Computed values

* β-Ga2O3 (C2/m) with Sb on 1.67% of the Ga sites (6.3×10²⁰ cm⁻³), periodic array of neutral dopants, site beside 6 O, at the undoped r2SCAN lattice, site symmetry m, no spin-orbit coupling: DFT (r2SCAN) (remark: not checked against measurements; another form is close in energy, and other methods may prefer it) ΔEV on doping (host-core aligned) -0.013 eV, unfolded weight at the valence band edge Ev 98 %, Sb contribution to the valence band maximum 0.1 %
* reaction Ir(C2H4)(Cp)* → Ir(Cp)* + C2H4* on Al/Ir-terminated IrAl(110): RPBE//rev-vdW-DF2 activation barrier relative to the adsorbed reactant 0.99 eV
* HfO2 (Pca2_1, No. 29), Ta substituting for Hf, spin-polarized, total moment 1 μB at charge state -2 and 0 μB at charge state -3, not the lowest-energy structure but a metastable one at charge state -3: DFT (r2SCAN) (remark: one charge is never the lowest (negative U); such energies were too low in their lab check) Franck-Condon photoionization energy for electron release from charge -3 1.60 eV, Eem for hole capture at q = -3 (vertical, if radiative) 3.34 eV
* cubic Y2O3, Al substituting for Y, site 8a, first coordination shell 6 × O, average site–O distance 2.28 Å: DD-RSH-CAM (remark: this charge state isn't settled) distance between Al and its nearest neighbor O in the +4 charge state 1.73 Å, displacement of Al from the lattice site in charge state +4 0.78 Å, distance between Al and its nearest neighbor O in the +3 charge state 1.76 Å, displacement of Al from the lattice site in charge state +3 0.66 Å, distance between Al and its nearest neighbor O in the +2 charge state 1.77 Å, displacement of Al from the lattice site in charge state +2 0.64 Å
* gas-phase dissociation SiMe(vinyl) → Si(vinyl) + CH3: CCSD(T)//ωB97X-D3(BJ) (remark: not checked against measurements) bond dissociation energy D_0 3.15 eV
* outward diffusion of H at the Nb(110) surface, 1.6 H atoms/nm², from its most stable site up to 2.15 Å deep to that on the surface, no tunneling: rev-vdW-DF2 + harmonic transition-state theory log10 k (k in s⁻¹) at 200 °C 11.3, log10 k (k in s⁻¹) at 300 °C 11.7, log10 k (k in s⁻¹) at 400 °C 11.9
* elementary step Mo(CH2CHCH2)(CO)2* + * → Mo(CO)2* + CH2CHCH2* on Mo(321): r2SCAN+rVV10//rev-vdW-DF2 (remark: this method puts whole depositions too far uphill) surface reaction energy ΔE, each adsorbate in its own cell -0.16 eV
* amorphous In-Ga-Zn-O (In:Ga:Zn = 2:1:1), O atom (neighbours In at 2.05 Å (which has 4 O), In at 2.07 Å (5 O), In at 2.12 Å (5 O); 2.22 Å from the defect) at an O vacancy (charge +2; the missing O was bonded to 2 In and 2 Ga; nearest metals In at 2.2 Å, In at 2.5 Å, Ga at 2.5 Å, Ga at 2.6 Å and In at 3.0 Å): r2SCAN ΔSCF (remark: not checked against measurements; a learned potential made the glass; includes a lasting rearrangement of the glass; without the cell's charged background, about 0.2 eV higher per unit of positive charge) O 1s BE shift vs. mean O BE of the defect-free film 0.06 eV
* polycrystalline fcc Ir interconnect line with no liner, AR = 2 (depth/width), T = 295 K, fully diffuse walls (p = 0), grain size equal to line width: r2SCAN + a Boltzmann-Landauer line model (remark: not checked against measurements; some of the line model's inputs missed their lab checks; the functionals differ widely on the bulk resistivity) resistivity from phonon scattering 4.66 μΩ cm, resistivity added by wall scattering (10 nm wide trench) 2.63 μΩ cm, resistivity added by wall scattering (20 nm wide trench) 1.25 μΩ cm, resistivity added by grain-boundary scattering (10 nm wide trench) 6.11 μΩ cm, resistivity added by grain-boundary scattering (20 nm wide trench) 3.05 μΩ cm
* AlN(10-10), with one OH on each top Al and one H on each top N, after replacing 1.1 OH per nm² by F, reaction OH(surface) + 1/2 F2(g) → F(surface) + 1/2 O2(g) + 1/2 H2(g), periodic surface cell, 0.93 nm² in area: RPBE//r2SCAN+rVV10 (remark: not checked against measurements; the starting surface has a lower form) avg. reaction energy, zero to current coverage -0.85 eV
* CCHCHCHCHCC* → CCHCHCCHCC* + H* on Ru(10-15): harmonic transition-state theory on optB88-vdW//rev-vdW-DF2 (remark: the same calculation in rev-vdW-DF2 missed its lab check on barriers) log10(k1/s⁻¹), forward step, T = 200 °C 7.7, log10(k1/s⁻¹), forward step, T = 300 °C 8.8, log10(k1/s⁻¹), forward step, T = 400 °C 9.5, log10(k_rev/s⁻¹) at 300 °C, per site at unit coverages 4.5
* a Si dangling bond (backed by two Si and one O) near the interface of Al2O3 on Si(001), 0.6 Å into the Si from interface 1, the upper (001) face of Si against Al2O3, total charge +1, reaction: Si-H + H on an anion → bare Si + H2: DFT (r2SCAN) (remark: one path at one site in one model; the same calculation in HSE06 missed its lab check) reactant-state energy measured from the separated neutral dangling bond, H2 in vacuum and a hole at the valence band maximum of silicon -1.14 eV, saddle-point energy measured from the separated neutral dangling bond, H2 in vacuum and a hole at the valence band maximum of silicon -0.05 eV, product-state energy referenced to the neutral dangling bond alone, gaseous H2 and a hole at the valence band edge of Si -0.11 eV
* a free-standing (011) film of 12 cation layers cut from polar orthorhombic (Pca21) ZrO2, polar axis c, 1×2 cell, with 1 × (O²⁻ added on the positive face and O²⁻ taken off on the negative face) per 76 Å² cell: r2SCAN+rVV10 (remark: not checked against measurements) effective co-ordination number of cation layer 7, counting inwards from the face with positive bound polarisation charge 6.8, effective co-ordination number of cation layer 8, counting inwards from the face with positive bound polarisation charge 6.8, effective co-ordination number of cation layer 9, counting inwards from the face with positive bound polarisation charge 6.7, effective co-ordination number of cation layer 10, counting inwards from the face with positive bound polarisation charge 6.5, effective co-ordination number of cation layer 11, counting inwards from the face with positive bound polarisation charge 6.4, effective co-ordination number of cation layer 12, counting inwards from the face with positive bound polarisation charge 5.0
* MoCl5 adsorbed on the clean RuAl(110) surface, coverage 1.00 per nm², reacted: split into MoCl4 (on Al and Ru) and Cl (on Al and Ru), 1 Mo-Cl bond opened: r2SCAN+rVV10 (remark: this method missed its lab check; other products may be lower) reactive adsorption energy from the gas (negative if exothermic) -5.88 eV
* reaction Ti(N(CH3)2)2Cl2* + SiH3* → Ti(N(CH3)2)2Cl* + SiH3Cl* on Si-terminated C54-TiSi2(111): harmonic transition-state theory on r2SCAN+rVV10//rev-vdW-DF2 (remark: the same calculation in rev-vdW-DF2 missed its lab check on barriers; a pose with a barely broken bond is lower) log10(k_rev/s⁻¹) at 300 °C, per site at unit coverages 7.8
* methylated amorphous SiO2 as a model for SiOCH, with 2.8 Si–CH3 nm⁻² and 1.4 OH nm⁻², reaction O-H* + Hf(MeCp)2Me2 → O-Hf(MeCp)2Me* + CH4 (Hf(MeCp)2Me2 = dimethylbis(methylcyclopentadienyl)hafnium), 1.45 nm² supercell, gas pressure 10 Pa: transition-state theory on rev-vdW-DF2//r2SCAN+rVV10 (remark: this method missed its lab check on sticking probabilities; one patch of a glass that a learned potential made; the slab may have a lower form) lg(r_net / s⁻¹) per site, competing pathways excluded, T = 150 °C 0.6, lg(r_net / s⁻¹) per site, competing pathways excluded, T = 250 °C 0.0, lg(r_net / s⁻¹) per site, competing pathways excluded, T = 350 °C -0.4, lg(r_net / s⁻¹) per site, competing pathways excluded, T = 450 °C -0.7
* the reaction SiH2OH* → SiHOH* + H* on Si-terminated hexagonal MoSi2(10-11): harmonic transition-state theory on RPBE//rev-vdW-DF2 (remark: no saddle was found on the path) log10(k_rev/s⁻¹) at 300 °C, per site at unit coverages 8.8
* In2O3 in the amorphous state, In atom (neighbours O at 2.09, 2.11, 2.16, 2.17 and 2.24 Å; nearest metal In at 3.06 Å; 2.25 Å from the defect) at an O vacancy (charge +1; the missing O was bonded to 4 In; nearest metals In at 2.0 Å, In at 2.3 Å, In at 2.4 Å, In at 2.8 Å and In at 4.0 Å): HSE06 on r2SCAN geometries (remark: not checked against measurements; a learned potential made the glass; it may ionize in a larger cell; this method's Ga and In couplings were 30 to 70% too small in two measured radicals; the isotropic part lacks core polarization; this form is never the stable one in HSE06) isotropic part of the ¹¹⁵In hyperfine tensor 313 MHz, principal ¹¹⁵In hyperfine coupling constant of least magnitude 286 MHz, A_mid(¹¹⁵In) (hyperfine principal value of intermediate magnitude) 290 MHz, largest-magnitude principal value of the ¹¹⁵In hyperfine tensor 364 MHz
* InGaZnO4 in the amorphous state, Ga atom (bonded to 4 O at 1.81 to 1.88 Å), defect-free quenched configuration #7: LAK on r2SCAN geometries (remark: such values missed their lab check; a learned potential made the glass) ⁷¹Ga NMR quadrupolar coupling parameter C_Q 9.0 MHz
* gaseous Ti(vinyl)(OMe)3⁻, doublet, anion of: trimethoxo(vinyl)titanium: ωB97X-D3(BJ) maximum O-Ti-O angle 121 °
* gas-phase reaction Ga(tBu)Cl2 → GaCl2 + tBu: CCSD(T)//PBE0-D3(BJ) (remark: not checked against measurements) bond dissociation enthalpy at 298 K 285.0 kJ mol⁻¹
* IrSn2 (Fm-3m), r2SCAN structure: hybrid DFT (HSE06) ρ₀λ product (constant mean free path approximation) 12.2 ×10⁻¹⁶ Ω m²
* gaseous BCl2(OiPr), name: dichloro(isopropoxy)borane: r2SCAN-D4//ωB97X-D3(BJ) (remark: not checked against measurements; the ion is at best metastable) vertical detachment energy of the anion 1.36 eV
* fluorite-type AuGa2, r2SCAN-optimized geometry: DFT (PBEsol) ρ₀λ product (constant mean free path approximation) 10.3 ×10⁻¹⁶ Ω m²
* one bismuth atom on an unsupported 1H-phase WS2 monolayer with one sulfur vacancy on the upper side: RPBE on r2SCAN+rVV10 geometries (remark: the same calculation in r2SCAN+rVV10 missed its lab check) binding energy at the most stable site, relative to the free atom (positive = bound) 1.73 eV, saddle-point energy for permeation relative to the free atom 7.63 eV, energy change from an adatom on the pristine sheet to the most stable site -1.80 eV, saddle-point energy for permeation through the sheet, relative to an adatom on the pristine sheet 7.56 eV
* H interstitial in amorphous In-Ga-O (In:Ga = 2:1), In–H configuration (1.75 Å), 2.49 Å between H and the closest O, charge state q = -1: DFT (r2SCAN) (remark: a learned potential made the glass; this method's wavenumbers just missed their lab check) ω_max of H (harmonic) 1683 cm⁻¹, QTAIM charge of H -0.36 e
* gaseous CuCl(N2)⁻, doublet, anion of: chloro(dinitrogen)copper: ωB97X-D3(BJ) ω_1 (harmonic, 6 modes in ascending order) 74 cm⁻¹, ω_2 (harmonic, 6 modes in ascending order) 101 cm⁻¹, ω_3 (harmonic, 6 modes in ascending order) 214 cm⁻¹, ω_4 (harmonic, 6 modes in ascending order) 307 cm⁻¹, ω_5 (harmonic, 6 modes in ascending order) 431 cm⁻¹, ω_6 (harmonic, 6 modes in ascending order) 1954 cm⁻¹
* Si (Fd-3m, No. 227), sulfur replacing silicon at the intrinsic stacking fault on the (111) plane, net charge 0, measured from its energy on the bulk site: PBEsol on rescaled r2SCAN geometries (VASP) (remark: not checked against measurements) segregation energy in a hexagonally stacked layer 0.4 Å from the fault centre -0.170 eV, segregation energy in a hexagonally stacked layer 2.8 Å from the fault centre 0.069 eV
* a-In-Zn-O (cation ratio In:Zn = 5:1), In atom (neighbours O at 2.08, 2.16, 2.18, 2.19 and 2.33 Å; nearest metal Zn at 3.12 Å; 2.14 Å from the defect) at an O vacancy (charge +1; the missing O was bonded to 3 In; nearest metals In at 1.9 Å, In at 2.0 Å, In at 2.1 Å, In at 3.5 Å and In at 3.8 Å): LAK on r2SCAN geometries (remark: a learned potential made the glass; it may ionize in a larger cell; this form is never the stable one in HSE06) s-channel spin population in the atom's projector augmented-wave sphere 0.017 electrons, α minus β p-electron population in the atom's PAW sphere 0.012 electrons, d spin density integrated over the atom's PAW sphere 0.006 electrons
* H-free a-SiO_xC_y with 9 at.% C (cell composition Si42C10O64), reaction Si-C + NH3 → Si-NH2 + H-C of one molecule with one Si-C bond, at one 1.96 Å bond picked for a low product, with the attacked Si bonded to 3 O and 1 C, and the leaving C to 4 Si at angles of 105°, 106° and 127° to the bond: r2SCAN+rVV10 (remark: barely checked against measurements; the glass is a bond-switching model; other bonds change too; probably about 0.2 eV too low, to judge by coupled cluster on molecules; the highest of 3 saddles; includes the molecule's move from another atom, where it may react more easily; a higher saddle may lie on the way) barrier height from the molecule's lowest-energy configuration adjacent to the bond 2.20 eV
* gaseous CH3C(CH2)(CH3)SH: ωB97M-V//ωB97X-D3(BJ) (remark: not checked against measurements) adiabatic ionization energy (rearranged cation) 6.13 eV
* gaseous SnCl2(NMe2), name: dichloro(dimethylamido)tin: binary-encounter-Bethe (BEB) theory on Hartree-Fock orbitals with an ωB97M-V threshold (remark: not checked against measurements; its ionization threshold is unsure) electron-impact TICS at 70 eV 17.6 Å², electron-impact TICS at 100 eV 16.8 Å², electron-impact TICS at 200 eV 12.9 Å², electron-impact TICS at 500 eV 7.42 Å², electron-impact TICS at 1000 eV 4.45 Å²